DFT results

We ran r²SCAN on Hf migration by the vacancy mechanism in MoC (P-6m2) (on Mo's site, paired with a vacancy of Mo) and found that its net atomic charge of Hf from Bader analysis, lowest-energy state is 1.93 e, its m_Hf, lowest-energy state is 0 μ_B, its ground-state relaxation volume is 2.4 Å3, its minimum Hf-C distance in the ground state is 2.23 Å and its minimum Hf-Mo distance in the ground state is 2.83 Å.

When a Sc dopant on a Hf site complexed with a H interstitial in monoclinic HfO$_{2}$ (P2$_{1}$/c) (charge 0, atom: Hf with 7 O at 2.04 to 2.24 Å, 2.7 Å from the defect) is calculated with r²SCAN, the net Bader charge on Hf in the ground state is 2.65 e and the Hf Bader charge variation ΔQ with respect to the perfect lattice is 0.00 e.

We ran r²SCAN on Hf diffusion via vacancies in trigonal Nb$_{2}$N (P-31m) (occupying the Nb lattice site, associated with a missing Nb atom) and found that its Bader charge on Hf at the saddle point is 1.45 e, its local magnetic moment on Hf in the transition state is 0 μ_B, its V$_{rel}$ (saddle point) is 1.2 Å3 and its closest Hf-N contact in the saddle-point configuration is 2.16 Å.

When a Hf atom (bonded to 6 O at 2.03 to 2.17 Å; 2.0 Å from the defect's centre; 2.8 Å into the monoclinic HfO2(010) from the electrode's outer plane) at an O vacancy (1.8 Å into the monoclinic HfO2(010) from the electrode's outer plane) in a stack of sandwich of m-phase HfO$_{2}$(010) between tungsten (110) slabs (oxygen content raised by 5.6 atoms per nm²) is calculated with r²SCAN (remark: one small model of the interface), the Hf Bader charge (ground state) is 2.56 e and the number of electrons gained by the core-ionized atom in bands within ~1 eV of E$_{F}$ is 0.48.